DFT results

According to HSE06 hybrid DFT, the W-H pair (W_{Hf}–H_{i}) in monoclinic hafnium dioxide (charge -1, spin 1, about C1 symmetry, nucleus: W with 1 H at 1.64 Å and 7 O at 2.01 to 2.67 Å, part of the defect and with the most spin) (remark: transition-metal guests' couplings missed their lab check; much of the isotropic part may be the PAW potential's error; the PAW potential made test molecules' isotropic parts too large; the orbital term is left out, and may be large; the isotropic part lacks core polarization; in a test radical the isotropic part was over 25% off the all-electron value) has a smallest-magnitude principal value of A(¹⁸³W) of -140 MHz, a principal ¹⁸³W hyperfine coupling constant (second largest in magnitude) of -174 MHz and a ¹⁸³W hyperfine coupling Azz (principal component with the largest absolute value) of -179 MHz.